First-principles data

NiAgCu2 [No. 166] was studied in EAM (force field) (remark: without LO-TO splitting), where its highest zone-center phonon frequency equals 262 cm⁻¹.

Sc4InAlN6 [C2/m] (+2% uniaxial strain along [001], other dimensions held) was studied in r2SCAN (remark: without LO-TO splitting), where its highest zone-center phonon frequency equals 677 cm⁻¹.

Within SevenNet-l3i5+D3(BJ) (machine-learned potential), RbLiClBr [No. 160] (remark: without LO-TO splitting) is found to have a highest zone-center phonon frequency of 275 cm⁻¹.

LaRu3Si2 [No. 191] (uniaxially strained by +3% along [0001], zero transverse strain) was studied in PBE (remark: without LO-TO splitting), where its highest zone-center phonon frequency equals 371 cm⁻¹.

InAlAsP [Pmm2] was studied in PBEsol (remark: without LO-TO splitting), where its highest zone-center phonon frequency equals 399 cm⁻¹.

Within PBE, AlCu [P4/mmm] (-2.25% uniaxial strain along [110]) (remark: without LO-TO splitting) is found to have a highest zone-center phonon frequency of 259 cm⁻¹.

rock-salt ScP [Fm-3m] (at 4 GPa) was studied in MACE-MPA-0 (machine-learned potential) (remark: without LO-TO splitting), where its highest zone-center phonon frequency equals 329 cm⁻¹.

TaWMoAl [No. 216] was studied in SevenNet-l3i5 (machine-learned potential) (remark: without LO-TO splitting), where its highest zone-center phonon frequency equals 285 cm⁻¹.

Within PET-OMat-S (machine-learned potential), Nb2ZrCN2 [No. 139] (remark: without LO-TO splitting) is found to have a highest zone-center phonon frequency of 645 cm⁻¹.

L12 Co3Pt (external pressure of 15 GPa) was studied in EAM (force field) (remark: without LO-TO splitting), where its highest zone-center phonon frequency equals 316 cm⁻¹.

LaIr3Ge2 [No. 191] was studied in PET-MAD-S 1.6 (machine-learned potential) (remark: without LO-TO splitting), where its highest zone-center phonon frequency equals 249 cm⁻¹.

Within PBE+D3(BJ), WMo3Se8 [P-6m2] (+1.5% shear strain between [0001] and [11-20]) (remark: without LO-TO splitting) is found to have a highest zone-center phonon frequency of 350 cm⁻¹.

fluorite-type platinum dialuminide [No. 225] (ε_biax = +1% in the (001) plane) was studied in MACE-MPA-0 (machine-learned potential) (remark: without LO-TO splitting), where its highest zone-center phonon frequency equals 289 cm⁻¹.

Within r2SCAN, Sc2InN3 [No. 71] (remark: without LO-TO splitting) is found to have a highest zone-center phonon frequency of 560 cm⁻¹.

Cd5S2SeTe2 [No. 119] was studied in PBE (remark: without LO-TO splitting), where its highest zone-center phonon frequency equals 247 cm⁻¹.

Ti2Ni2GeSi3 [No. 6] was studied in LDA (remark: without LO-TO splitting), where its highest zone-center phonon frequency equals 397 cm⁻¹.

BaMgSe2 [No. 166] (external pressure of 4 GPa) was studied in PBE+D4 (remark: doubtful; without LO-TO splitting), where its highest zone-center phonon frequency equals 339 cm⁻¹.

PbGe [No. 216] was studied in PET-OMat-S (machine-learned potential) (remark: without LO-TO splitting), where its highest zone-center phonon frequency equals 172 cm⁻¹.

Rb5Cl3Br2 [No. 71] was studied in PET-OMat-S (machine-learned potential) (remark: without LO-TO splitting), where its highest zone-center phonon frequency equals 131 cm⁻¹.

Within PBEsol, SrFCl [P4/nmm] (on the lattice of BaFCl) (remark: without LO-TO splitting) is found to have a highest zone-center phonon frequency of 265 cm⁻¹.

In3PAs2 [No. 25] (ε_biax = +1% in the (001) plane) was studied in PBEsol (remark: without LO-TO splitting), where its highest zone-center phonon frequency equals 312 cm⁻¹.

MgZnSe2 [No. 156] (ε_biax = -1.6% in the (0001) plane) was studied in vdW-DF-cx (remark: without LO-TO splitting), where its highest zone-center phonon frequency equals 302 cm⁻¹.

α-strontium disilicide ((001) plane strained biaxially by +2.25%, remaining dimensions unchanged) was studied in PBEsol (remark: without LO-TO splitting), where its highest zone-center phonon frequency equals 393 cm⁻¹.

Within PBE, a sheet of bismuth triiodide (remark: without LO-TO splitting) is found to have a highest zone-center phonon frequency of 142 cm⁻¹.

Within Stillinger-Weber (force field), a sheet of WMoSe4 (remark: without LO-TO splitting) is found to have a highest zone-center phonon frequency of 392 cm⁻¹.

Within MACE-MPA-0 (machine-learned potential), Ta3Mo3Co7 [R3m] (remark: without LO-TO splitting) is found to have a highest zone-center phonon frequency of 291 cm⁻¹.

ScMgBiSb [P4/nmm] was studied in PET-OMat-S (machine-learned potential) (remark: without LO-TO splitting), where its highest zone-center phonon frequency equals 242 cm⁻¹.

B19 TiPd [Pmma] (+4.5% uniaxial strain along [010]) was studied in PBE (remark: without LO-TO splitting), where its highest zone-center phonon frequency equals 220 cm⁻¹.

Within PET-MAD-S 1.6 (machine-learned potential), Li4AuF5 [R-3m] (remark: without LO-TO splitting) is found to have a highest zone-center phonon frequency of 593 cm⁻¹.

Within PET-OMAD-S+D3(BJ) (machine-learned potential), In3P2As [No. 44] (remark: without LO-TO splitting) is found to have a highest zone-center phonon frequency of 339 cm⁻¹.

CuPt-ordered Ga2PAs was studied in GFN1-xTB (tight binding) (remark: without LO-TO splitting), where its highest zone-center phonon frequency equals 303 cm⁻¹.

Within GFN1-xTB (tight binding), rock-salt titanium nitride (remark: without LO-TO splitting) is found to have a highest zone-center phonon frequency of 283 cm⁻¹.